Computed values

monoclinic HfO2 in P21/c, Al on Hf's site next to Al on Hf's site, charge -1, spin 1/2, about C1 symmetry, nucleus: O with 1 Al at 1.85 Å and 2 Hf at 2.17 to 2.20 Å, 2.38 Å from the atom with the most spin by HSE06 (remark: this charge is never the stable one) → ¹⁷O A-tensor eigenvalue of smallest magnitude -11.7 MHz, ¹⁷O A-tensor eigenvalue of intermediate magnitude -12.0 MHz, ¹⁷O HFC principal value A_ii (greatest in magnitude) -107 MHz, core-polarization contribution to the ¹⁷O isotropic hyperfine coupling constant 26.7 MHz